Simulation summary

crystal & symmetry & system & functional & result \\
\hline
CdPt$_{3}$ & P$\bar{6}$m2 & - & DFT (PBEsol) & lowest optical phonon at the zone centre (negative if imaginary) 37.80 cm⁻¹; resistivity from phonons at 300 K (in the basal plane) 13.06 μΩ cm; resistivity from phonons at 300 K (along c) 21.62 μΩ cm; electron-phonon coupling constant λ 0.482; electrons' mean free path at 300 K 5.786 nm \\
CGaW$_{2}$ & P6$_{3}$/mmc & at 3 GPa & MS-PBEl & density of states within about 0.2 eV of the Fermi level 0.513 states/eV per atom \\